DFT results

trigonal HfTa3V6Si2 (P3m1, #156) by GGA-PBEsol → net spin moment 0.00 Bohr magnetons per atom
trigonal LiThAgAs2 (P3m1, #156) by r²SCAN → net spin moment 0.00 Bohr magnetons per atom
tetragonal RbIn5Te8 (I-4m2, #119) by r2SCAN+rVV10 → net spin moment 0.00 Bohr magnetons per atom
Ba10PtV6O24 (P-3) by r2SCAN+U → net spin moment 0.00 Bohr magnetons per atom
KGaAl6 (R-3m) by r²SCAN → net spin moment 0.00 Bohr magnetons per atom
cubic Ca2TiO4 (Fd-3m, #227) by r2SCAN+U → net spin moment 0.00 Bohr magnetons per atom
monoclinic Pt2GeP2S (P2_1, #4) by HSE06 → net spin moment 0.00 Bohr magnetons per atom
BaGeSi (Pmn21) by r²SCAN → net spin moment 0.00 Bohr magnetons per atom
orthorhombic Ba2CeO4 (Pbam, #55) by r²SCAN → net spin moment 0.00 Bohr magnetons per atom
cubic Ca4TlPb3 (Im-3m, #229) by r²SCAN → net spin moment 0.00 Bohr magnetons per atom
orthorhombic PbTa2O6 (Pnma, #62) by r²SCAN → net spin moment 0.00 Bohr magnetons per atom
cubic Ti8N7 (Fm-3m, #225) by r²SCAN → net spin moment 0.00 Bohr magnetons per atom
tetragonal Li3La2BiTe2O12 (I4_122, #98) by r²SCAN → net spin moment 0.00 Bohr magnetons per atom
rhombohedral MgTi2Ta2N5 (R-3m, #166) by r²SCAN → net spin moment 0.00 Bohr magnetons per atom
trigonal Zr7N6F2 (P-3m1, #164) by r²SCAN → net spin moment 0.00 Bohr magnetons per atom
RbBaAsSe4 (Pnma) by r2SCAN+rVV10 → net spin moment 0.00 Bohr magnetons per atom